Simulation summary

Formula, Case, Method, Remark, Isotropic hyperfine coupling constant of ¹⁷⁷Hf [MHz], Axial part (A∥ − A_iso)/2 of the ¹⁷⁷Hf hyperfine tensor [MHz]
baddeleyite-type HfO2, "Hf-site Zr complexed with Hf-site Zr (Zr_Hf–Zr_Hf), charge -1, spin 1/2, about C1 symmetry, nucleus: Hf with 7 O at 2.03 to 2.25 Å, 3.35 Å from the atom with the most spin", DD-PBE0 on HSE06 geometries, hardly checked against measurements for such a metal; the isotropic part lacks core polarization, -6.21, 0.85